P63/mcm Zr5Ge3 (10-10) on top of Pnma LaGaO3 (100) by r²SCAN+rVV10 (remark: this method failed a lab check: work of separation) => W_sep 3.23 J/m^2
In3AsP2 (space group Cc, #9) by r²SCAN+rVV10 => mass density 5.06 g/cm³, energy above the lowest-energy combination of other phases 2 meV per atom, atomization energy per atom 3.37 eV per atom
copper germanium telluride (space group Imm2, #44) by r²SCAN+rVV10 => r2SCAN+rVV10 work of adhesion Wad with Zn(0001) 1.17 J/m^2
I4/mcm Ir3Si (001) on top of P2/c YTaO4 (001) by r²SCAN+rVV10 (remark: this method failed a lab check: work of separation) => W_sep 1.66 J/m^2
P63mc CdSe (10-10) on top of Pnma PbBi2S4 (100) by r²SCAN+rVV10 => W_sep 0.446 J/m^2, shortest interatomic distance across the interface 2.57 angstrom, interface dipole (ID) 0.674 eV
P21/c La2SiO5 (010) on top of P42/mnm SnO2 (100) by r²SCAN+rVV10 => W_sep 0.752 J/m^2, shortest interatomic distance across the interface 2.06 angstrom, interface dipole (ID) -1.02 eV
Im-3m Nb (110) on top of Pmc21 ScAlN2 (010) [wurtzite (10-10)], coincidence cell 4 by r²SCAN+rVV10 (remark: this method failed a lab check: work of separation) => W_sep 2.44 J/m^2
Fm-3m Rb2S (111)/Fd-3m Si (100) stack, coincidence cell 3 by r²SCAN+rVV10 with HSE06 band edges => VBO (Rb2S relative to Si) -1.82 eV, CBO (Rb2S relative to Si) 0.0268 eV
I-42m Cu2HgGeS4 (103) on top of I-42d CuInS2 (103) by r²SCAN+rVV10 => W_sep 1.44 J/m^2, shortest interatomic distance across the interface 2.28 angstrom, interface dipole (ID) -0.351 eV
Pnma SrY2O4(001) on Pm-3m BaSnO3(110) by r²SCAN+rVV10 with HSE06 band edges => VBO (SrY2O4 relative to BaSnO3) 0.914 eV, CBO (SrY2O4 relative to BaSnO3) 3.63 eV
TiB2 on InP(110) by r²SCAN => interface energy E_int 2.16 J/m^2
PtSe2/SnSe heterobilayer by HSE06 with r²SCAN's spin-orbit shift => calculated bandgap of SnSe 1.51 eV, calculated bandgap of PtSe2 1.74 eV